{"formula": "Au interstitial in a-TaB₂", "case": "largest interstitial voids as initial sites, relaxed, arithmetic mean over sites", "xc": "RPBE on r2SCAN geometries", "remark": "not checked against measurements; a learned potential made the glass", "solution energy (against bulk Au) [eV]": 2.04}
{"formula": "Ti", "sg": "P6₃/mmc", "case": "Arᵢ center, most favorable site, Ar coordination: 6 Ti, reference state: Ar(g)", "xc": "PBEsol on rescaled r2SCAN geometries", "remark": "not checked against measurements", "solution energy (without zero-point energy) [eV]": 5.72, "solution energy (with zero-point energy from r2SCAN) [eV]": 5.77}
{"formula": "AuAl₂", "sg": "Fm-3m", "case": "Sb(Al) center, chemical potentials bounded by the elemental phases or spontaneous vacancy formation, competing compounds not considered", "xc": "optB86b-vdW on r2SCAN geometries", "remark": "not checked against measurements", "solution energy (Au-rich, Sb from bulk Sb) [eV]": 0.74, "solution energy (Al-rich, Sb from bulk Sb) [eV]": 1.40}
{"formula": "TiSi₂", "sg": "Cmcm", "case": "Sb(Si) center, lowest-energy inequivalent site, rich limits bounded by the elemental phases or spontaneous vacancy formation, competing compounds not considered", "xc": "optB86b-vdW on r2SCAN geometries", "remark": "not checked against measurements", "solution energy (Ti-rich, Sb from bulk Sb) [eV]": 0.76, "solution energy (Si-rich, Sb from bulk Sb) [eV]": 1.61}
{"formula": "organosilicate glass (SiCOH) with CH3/Si = 1 (Si₂₂C₂₂O₃₃H₆₆ model)", "case": "one Cl2 molecule, lowest-energy solute site in one amorphous cell, centred 2.36 Å from the nearest atom of the solute-free host, minimum solute–host separation r(Cl–H) = 2.66 Å", "xc": "PBE0-D3(BJ) on r2SCAN+rVV10 geometries", "remark": "not checked against measurements; the glass is a bond-switching model; for the intact gas, which may also react with the glass", "solution energy (from the free gas, negative if bound) [eV]": -0.41}
{"formula": "Mo", "sg": "Im-3m", "case": "Iᵢ center, lowest-energy site, I coordinated by 9 Mo, host Mo pushed off lattice sites, relative to I2 gas", "xc": "r2SCAN+rVV10 on rescaled r2SCAN geometries", "remark": "not checked against measurements; the small cell strains the interstitial, raising its energy", "solution energy (without zero-point energy) [eV]": 10.92, "solution energy (with zero-point energy from r2SCAN) [eV]": 10.96}
{"formula": "NbC", "sg": "Fm-3m", "case": "Sb(C) center", "xc": "r2SCAN", "remark": "not checked against measurements", "solution energy (against bulk Sb and diamond) [eV]": 7.16}
{"formula": "Ru interstitial in a-TeO₂", "case": "in charge state +2, E_F = (E_VBM + E_CBM)/2, averaged over the most favourable site per cell", "xc": "r2SCAN", "remark": "not checked against measurements; a learned potential made the glass", "solution energy (against bulk Ru) [eV]": 1.45, "solution energy (against a free Ru atom) [eV]": -4.82}
{"formula": "TiSi", "sg": "Pnma", "case": "Feᵢ center", "xc": "optB86b-vdW on r2SCAN geometries", "remark": "not checked against measurements", "solution energy (against bulk Fe) [eV]": 1.97}
{"formula": "amorphous TiSi2O6", "case": "one NO molecule, at one cell's lowest site, centred 2.79 Å from the nearest atom of the undisturbed glass, closest contact N to Ti 2.64 Å", "xc": "rev-vdW-DF2 on r2SCAN+rVV10 geometries", "remark": "not checked against measurements; a learned potential made the glass; the search can miss sites where the gas takes an electron or reacts", "solution energy (from the free gas, negative if bound) [eV]": -0.38}
{"formula": "amorphous Zr2Al2O7", "case": "one Ne atom, at one cell's lowest site, centred 2.55 Å from the nearest atom of the undisturbed glass, closest contact Ne to O 2.59 Å", "xc": "rev-vdW-DF2 on r2SCAN+rVV10 geometries", "remark": "not checked against measurements; a learned potential made the glass", "solution energy (from the free gas, negative if bound) [eV]": 0.32}
{"formula": "TiAlN₂", "sg": "I4₁/amd", "case": "B bound to the Al vacancy, B coordinated by 3 N, one Ti_Al antisite, vacancy formation included, B referenced to α-rhombohedral B, removed Al referenced to elemental Al", "xc": "r2SCAN+rVV10 on rescaled r2SCAN geometries", "remark": "not checked against measurements", "solution energy (without zero-point energy) [eV]": 2.74}
{"formula": "TaN", "sg": "P-62m", "case": "Zn(Ta) center, lowest-energy inequivalent site, rich limits bounded by the elemental phases or spontaneous vacancy formation, competing compounds not considered", "xc": "PBEsol on r2SCAN geometries", "remark": "not checked against measurements; may not be converged with the cell's size", "solution energy (Ta-rich, Zn from bulk Zn) [eV]": 3.04, "solution energy (N-rich, Zn from bulk Zn) [eV]": 0.35}
{"formula": "Sc interstitial in a-La₂O₃", "case": "in charge state +3, E_F = (E_VBM + E_CBM)/2, averaged over the most favourable site per cell", "xc": "DD-PBE0 on r2SCAN geometries", "remark": "not checked against measurements; a learned potential made the glass; the glass settled further in some cells; this method may prefer other sites", "solution energy (against a free Sc atom) [eV]": -10.67}
{"formula": "VN", "sg": "P-6m2", "case": "interstitial Re", "xc": "r2SCAN", "remark": "not checked against measurements; it pushes an atom of V off its site", "solution energy (against bulk Re) [eV]": 11.73}
{"formula": "Mo₃Al", "sg": "Pm-3n", "case": "Nb(Mo) center", "xc": "RPBE on r2SCAN geometries", "remark": "not checked against measurements", "solution energy (against bulk Nb and bulk Mo) [eV]": -0.15}
{"formula": "extra Sr atom in OSG (SiCOH) with a CH3:Si ratio of 1:3", "case": "in charge state +2, E_F = (E_VBM + E_CBM)/2, averaged over the most favourable site per cell", "xc": "DD-PBE0 on r2SCAN geometries", "remark": "not checked against measurements; the glass is a bond-switching model", "solution energy (against a free Sr atom) [eV]": -4.27}
{"formula": "MoN", "sg": "Pnma", "case": "Bi(N) center", "xc": "optB86b-vdW on r2SCAN geometries", "remark": "not checked against measurements; the perfect host can distort, which makes this less sure", "solution energy (against bulk Bi and N2) [eV]": 10.80}
{"formula": "MoP", "sg": "P-6m2", "case": "C bound to the Mo vacancy, C coordinated by 3 P and 1 Mo, vacancy formation energy included, C referenced to diamond and removed Mo to elemental Mo", "xc": "r2SCAN", "remark": "not checked against measurements", "solution energy (without zero-point energy) [eV]": 4.47}
{"formula": "Mn interstitial in a-Al₂O₃", "case": "charge state q = 0, lowest-energy site per supercell, averaged over supercells", "xc": "HSE06 on r2SCAN geometries", "remark": "not checked against measurements; a learned potential made the glass; an electronic state is unsure", "solution energy (against a free Mn atom) [eV]": -0.14}
{"formula": "IrO₂", "sg": "P4₂/mnm", "case": "Co(O) center, chemical potentials bounded by the elemental phases or spontaneous vacancy formation, competing compounds not considered", "xc": "optB86b-vdW on r2SCAN geometries", "remark": "not checked against measurements", "solution energy (Ir-rich, Co from bulk Co) [eV]": 3.63, "solution energy (O-rich, Co from bulk Co) [eV]": 5.05}
{"formula": "V₂N", "sg": "P-31m", "case": "Ti(V) center, chemical potentials bounded by the elemental phases or spontaneous vacancy formation, competing compounds not considered", "xc": "RPBE on r2SCAN geometries", "remark": "not checked against measurements", "solution energy (V-rich, Ti from bulk Ti) [eV]": -0.52, "solution energy (N-rich, Ti from bulk Ti) [eV]": -1.79}
{"formula": "Li interstitial in a-TaC", "case": "largest interstitial voids as initial sites, relaxed, arithmetic mean over sites", "xc": "r2SCAN", "remark": "not checked against measurements; a learned potential made the glass; the glass settled further at some sites; an estimate, as the glass settled further at some sites", "solution energy (against bulk Li) [eV]": -0.97}
{"formula": "Ru2Al3", "sg": "I4/mmm", "case": "Sb on Al's site, the lowest of the inequivalent sites", "xc": "PBEsol on r2SCAN geometries", "remark": "not checked against measurements", "solution energy (against bulk Sb and bulk Al) [eV]": 1.04}